{"formula": "monoclinic HfO2(010) between Mo(110) electrodes", "case": "O atom (bonded to 1 Al at 1.93 Å, 2 Hf at 2.10 to 2.16 Å and 1 Mo at 2.33 Å; bonded to the added Al; 1.6 Å into the monoclinic HfO2(010) from the electrode's outer plane) at Al on Mo's site (in the electrode's outer plane) in a stack", "xc": "PBEsol ΔSCF on r²SCAN geometries", "remark": "atoms' shifts narrowly missed their lab check; one small model of the interface; the shift's zero is unsure by a few tenths of an eV", "binding-energy shift of the O 1s photoelectron line from its mean position in defect-free m-HfO₂(010) at 3–5.5 Å from the metal [eV]": -0.09, "O 1s binding-energy shift excluding final-state screening, referenced to the average 3 to 5.5 Å from the metal in monoclinic HfO₂(010) without the defect [eV]": 0.44, "screening part of the O 1s XPS chemical shift, measured from the mean line position 3–5.5 Å away from the metal in (010)-oriented monoclinic HfO₂ with the defect absent [eV]": -0.53}
{"formula": "bilayer of a-Al₂O₃ on top of a-InGaZn₄O₇", "case": "O atom (bonded to 2 Ga at 1.89 to 1.99 Å, 1 Al at 1.93 Å and 1 Zn at 2.16 Å; 3.0 Å from the defect's centre; 0.9 Å into the amorphous InGaZn4O7 from the interface) at an O vacancy with added F (charge +1; 0.3 Å into the amorphous Al2O3 from the interface) in a stack", "xc": "PBEsol ΔSCF on HSE06 geometries", "remark": "atoms' shifts narrowly missed their lab check; one small model of the interface", "O 1s binding energy shift with respect to the same atom without the defect [eV]": 0.71, "initial-state contribution to the O 1s core-level shift relative to the same atom without the defect [eV]": 0.72, "ΔE_B^final(O 1s), screening term only, vs. the same atom without the defect [eV]": -0.01}
{"formula": "HfZrO₄ (hafnium zirconate)", "sg": "Pc, monoclinic", "case": "defect pair of Al at the Zr position and La at the Hf position, polar orthorhombic phase, Hf and Zr in alternate (001) planes, charge -2, atom: O with 1 Al at 1.81 Å, 1 Zr at 2.06 Å and 1 La at 2.41 Å, 1.8 Å from the defect", "xc": "PBEsol ΔSCF on r²SCAN geometries", "remark": "such values missed their lab check", "O 1s core-level shift relative to the same site in the perfect crystal [eV]": -0.64, "O 1s core-level shift with respect to the site-averaged pristine bulk value [eV]": -0.86}
{"formula": "amorphous phase of In-Ga-Zn-O with 1:3:6 cation stoichiometry", "case": "O atom (neighbours Zn at 1.87 Å (which has 4 O), Zn at 1.90 Å (4 O), Zn at 1.93 Å (4 O); 2.41 Å from the defect) at an O vacancy holding one H (charge +1; as H on metal; the missing O was bonded to 1 Ga and 3 Zn; nearest metals Zn at 1.7 Å, Zn at 2.1 Å, Ga at 2.7 Å, Zn at 2.7 Å and Ga at 3.5 Å)", "xc": "HSE06 ΔSCF on r²SCAN geometries", "remark": "not checked against measurements; a learned potential made the glass; without the cell's charged background, about 0.2 eV higher per unit of positive charge", "XPS chemical shift ΔE_b of the O 1s level relative to its mean in the defect-free film [eV]": -0.25}